First-principles data

rhombohedral InAl4AsSb4 (R3m), constrained to the GaAl4AsSb4 lattice / GGA-PBEsol / lowest zone-center optical phonon frequency (negative if imaginary) 31.74 cm⁻¹
c-BN, shear strain of +1.5% between the [110] and [001] directions / r²SCAN / lowest zone-center optical phonon frequency (negative if imaginary) 1019 cm⁻¹
cubic PtAgZn2 (Fm-3m) / GGA-PBEsol / lowest zone-center optical phonon frequency (negative if imaginary) 108.3 cm⁻¹
InGa5Sb6 (R3), +2% biaxial strain in the (0001) plane, other dimensions held / GGA-PBEsol / lowest zone-center optical phonon frequency (negative if imaginary) 36.50 cm⁻¹